First-principles data

Formula; Space group; Case; Method; Computed band gap [eV]
MgMoN2; P63/mmc; +4.5% biaxial strain in the (10-10) plane; r²SCAN+D3(BJ); 0.88
Hf4Se4TeS3; P3m1; -; r²SCAN+D3(BJ); 0.67
SnGe3S8; P-4; at the lattice parameters of SnGe3Se8; r²SCAN50; 5.92
Sc-Nb-Co compound ScNbCo4; F-43m; -; DFT-LDA; 0.00
Ca-Pd-Au compound Ca2Pd3Au; R-3m; -; v2-sregTM; 0.00
BaBi2S4; R-3m; -; HSE12; 1.92
Pd-Ag compound Pd5Ag; P4/mmm; -; HSE12s; 0.00
PoTeSe4; P2/m; +5.4% shear strain between [100] and [010]; DFT-LDA; 0.00